| crystal | system | functional | remark | binding energy (positive if bound) relative to 4 free H atoms (Fermi level at the CBM of Si) [eV] |
|---|---|---|---|---|
| Si vacancy with added 4 H near the interface of SiO2 on Si(001) (model 3) | z = 3.4 Å into Si, with z = 0 at interface 1 | HISS | one site in one model; includes a wider rearrangement of the stack; not checked against measurements | 12.15 |